Computed values

r2SCAN + Landauer transport run on solute N at the asymmetric Σ75 (3 -4 0)/(2 -11 10) interface between two CsCl-type NiAl grains misoriented by 52.2°, lowest-lying configuration found, 3.25 solute atoms nm⁻² (remark: this method missed its lab check on pure metals' clean boundaries; includes any change in the boundary's own structure; may depend on the cell's size; may not be converged) finished: segregation-induced change in GB specific resistance = 0.281 fΩ m²
r2SCAN + Landauer transport run on Al at the Σ7 (111) twist grain boundary in fcc Cu, substitutional solute on the Cu site, 0.86 atoms nm⁻² (remark: this method missed its lab check on pure metals' clean boundaries; the solute changed the boundary's structure; may not be converged) finished: segregation-induced change in GB specific resistance = -0.006 fΩ m², RA = 0.0978 fΩ m², mean electron reflectance = 9.84 %, ballistic Landauer conductance per unit area = 1.006 ×10¹⁵ S/m²
r2SCAN + Landauer transport run on interstitial N at the (113) twin boundary in C54 TiSi2, 2.79 solute atoms per nm², with a the shortest axis and c the longest (remark: this method missed its lab check on pure metals' clean boundaries; may not be converged) finished: segregation-induced change in GB specific resistance = 0.3 fΩ m², RA = 1.97 fΩ m², mean electron reflectance = 54.2 %, ballistic Landauer conductance per unit area = 0.2749 ×10¹⁵ S/m²
LDA + Landauer transport run on Mn guest atoms at the symmetric (10-13)[1-210] tilt boundary of hcp Ru, substitutional solute on the Ru site, 4.5 atoms nm⁻² (remark: the same calculation in r2SCAN missed its lab check on pure metals' clean boundaries; the functionals differ widely on the added resistance; what a magnetic solute adds depends strongly on the functional; may not be converged) finished: segregation-induced change in GB specific resistance = 0.042 fΩ m², RA = 0.360 fΩ m², mean electron reflectance = 38.7 %, ballistic Landauer conductance per unit area = 1.074 ×10¹⁵ S/m²
PBEsol + Landauer transport run on interstitial N at the Σ5(310)[001] STGB in CsCl-type RuAl, boundary loaded with 3.55 solute atoms per nm² (remark: the same calculation in r2SCAN missed its lab check on pure metals' clean boundaries) finished: segregation-induced change in GB specific resistance = 0.5 fΩ m², RA = 2.73 fΩ m², mean electron reflectance = 78.2 %, ballistic Landauer conductance per unit area = 0.2861 ×10¹⁵ S/m²
LAK + Landauer transport run on fcc Ir bicrystal with an asymmetric 52.2° Σ75 boundary (3 -4 0)∥(2 -11 10) and interstitial O at the boundary, site 3 of 132, sorted from most to least stable with an ML potential, 0.9 solute atoms nm⁻² (remark: the same calculation in r2SCAN missed its lab check on pure metals' clean boundaries) finished: segregation-induced change in GB specific resistance = 0.077 fΩ m², RA = 0.693 fΩ m², 1 − T̄ for electrons incident from the (3 -4 0) grain (T̄ = mean transmission probability) = 58.3 %, 1 − T̄ for electrons incident from the (2 -11 10) grain (T̄ = mean transmission probability) = 57.6 %, ballistic Landauer conductance per unit area = 0.8366 ×10¹⁵ S/m²
LAK + Landauer transport run on N in the Σ = 5 (310) symmetric tilt boundary of fcc Rh, tilt axis [001], interstitial segregant, 1.09 atoms/nm² of boundary (remark: the same calculation in r2SCAN missed its lab check on pure metals' clean boundaries; may not be converged) finished: segregation-induced change in GB specific resistance = 0.012 fΩ m², RA = 0.514 fΩ m², mean electron reflectance = 55.0 %, ballistic Landauer conductance per unit area = 1.071 ×10¹⁵ S/m²
r2SCAN + Landauer transport run on interstitial C at the asymmetric 48.9° Σ51 (1 -4 0)/(-10 -2 7) grain boundary in bcc Mo, site 24 of 123, sorted from most to least stable with an ML potential, 0.81 solute atoms nm⁻² (remark: this method missed its lab check on pure metals' clean boundaries) finished: segregation-induced change in GB specific resistance = 0.014 fΩ m², RA = 1.03 fΩ m², 1 − T̄ for electrons incident from the (1 -4 0) grain (T̄ = mean transmission probability) = 56.7 %, 1 − T̄ for electrons incident from the (-10 -2 7) grain (T̄ = mean transmission probability) = 54.5 %, ballistic Landauer conductance per unit area = 0.5385 ×10¹⁵ S/m²
r2SCAN + Landauer transport run on Mg at the Σ3 (112)[1-10] symmetric tilt grain boundary in fcc Al, substituting for Al, 1.28 solute atoms per nm² (remark: this method missed its lab check on pure metals' clean boundaries; the solute changed the boundary's structure; may not be converged) finished: segregation-induced change in GB specific resistance = -0.007 fΩ m², RA = 0.331 fΩ m², mean electron reflectance = 31.9 %, ballistic Landauer conductance per unit area = 0.9644 ×10¹⁵ S/m²
r2SCAN + Landauer transport run on Si substituting for Co at the Σ9 (221)[1-10] symmetric tilt grain boundary in fluorite CoSi2, boundary loaded with 0.79 solute atoms per nm² (remark: this method missed its lab check on pure metals' clean boundaries; may not be converged) finished: segregation-induced change in GB specific resistance = -0.14 fΩ m², RA = 1.85 fΩ m², mean electron reflectance = 60.0 %, ballistic Landauer conductance per unit area = 0.3252 ×10¹⁵ S/m²
r2SCAN + Landauer transport run on S solute at an asymmetric Σ75 (3 -4 0)/(2 -11 10) boundary (θ = 52.2°) in BCC W, lowest-lying configuration found, 2.66 solute atoms nm⁻² (remark: this method missed its lab check on pure metals' clean boundaries) finished: segregation-induced change in GB specific resistance = 0.21 fΩ m², RA = 1.84 fΩ m², 1 − T̄ for electrons incident from the (3 -4 0) grain (T̄ = mean transmission probability) = 59.8 %, 1 − T̄ for electrons incident from the (2 -11 10) grain (T̄ = mean transmission probability) = 60.2 %, ballistic Landauer conductance per unit area = 0.3263 ×10¹⁵ S/m²
PBEsol + Landauer transport run on L12 Al3Sc Σ5 (310)[001] STGB containing Al substituted for Sc, boundary loaded with 1.89 solute atoms per nm² (remark: the same calculation in r2SCAN missed its lab check on pure metals' clean boundaries; may not be converged) finished: segregation-induced change in GB specific resistance = -0.16 fΩ m², RA = 1.60 fΩ m², mean electron reflectance = 48.2 %, ballistic Landauer conductance per unit area = 0.3011 ×10¹⁵ S/m²
LAK + Landauer transport run on carbon substituted for silicon at the (011) twin boundary in MnP-structured NiSi, boundary loaded with 1.51 solute atoms per nm² (remark: the same calculation in r2SCAN missed its lab check on pure metals' clean boundaries; may not be converged) finished: segregation-induced change in GB specific resistance = 0 fΩ m², RA = 1.89 fΩ m², mean electron reflectance = 51.4 %, ballistic Landauer conductance per unit area = 0.2719 ×10¹⁵ S/m²